{"formula": "Ti₆PtPb", "sg": "F4₁32", "xc": "r2SCAN with spin-orbit coupling", "mean spin splitting at the Fermi level in r2SCAN [meV]": 27}